We ran DFT (r2SCAN) on a (1 0 0) slab of magnesium mercury sulfide (Mg3HgS4) [Pmn21] (MgHgS2 termination above Mg2S2, from the bulk band edges) and found that its ionization potential is 6.7 eV.
We ran DFT (r2SCAN) on the (001) surface of BaSc2Si3O10 [P21/m] (ending in 2 O (out of BaO2) over Ba (out of BaO2) and Si2O2, from the bulk band edges) and found that its ionization potential is 6.8 eV.
When the (010) surface of Ca2AlTaO6 [P21/c] (ending in 2 O over Ca, from the bulk band edges) is calculated with hybrid DFT (HSE06), the ionization potential is 7.9 eV.
When a (0001) slab of thallium thulium selenide (TlTmSe2) [R-3m] (a half-occupied layer of Tl termination above Se, from the bulk band edges) is calculated with r²SCAN+rVV10 (remark: 4f levels left out), the ionization potential is 3.6 eV.
We ran hybrid DFT (HSE06) on a (0 1 0) slab of chromium oxide (CrO3) [Ama2] (O termination above O, from the bulk band edges) and found that its ionization potential is 9.5 eV.
When a (1 1 0) slab of nickel gallium chromium sulfide (NiGaCr4S8) [F-43m] (S (out of CrS2) termination above CrS (out of CrS2), NiGaCr2S4 and CrS2, from the bulk band edges) is calculated with hybrid DFT (HSE06), the ionization potential is 6.0 eV.
When the Cu2SiTe3(0 2 1) surface [Cc] (Cu termination above Te, Cu, Te and Cu, from the bulk band edges) is calculated with hybrid DFT (HSE06), the ionization potential is 5.3 eV.
When the Rb5GeP3(1 0 0) surface [Pnma] (Rb termination above Rb, from the bulk band edges) is calculated with r²SCAN+rVV10 (remark: The ionisation energy lies outside the usual range, so it may be wrong), the ionization potential is 1.6 eV.